Calculated properties

1. monoclinic Au3BaSi2 (C2/m, no. 12): r2SCAN meta-GGA density 9.65 g/cm³, energy above competing phases 20 meV/atom, cohesive energy 4.08 eV/atom, states at Fermi level 0.24 per eV per atom
2. trigonal AlCNSi (P3m1, no. 156), (11-20) face: HSE06, as a correction to r2SCAN+rVV10 ionisation energy by HSE06 6.20 eV, electron affinity by HSE06 at the most stable face 1.77 eV
3. monoclinic RhSr2Zn (P2_1/m, no. 11): r2SCAN meta-GGA net moment 0.00 μB per atom
4. MnIr5 (P2/m): r2SCAN meta-GGA shear modulus 195 GPa, Young's modulus 484 GPa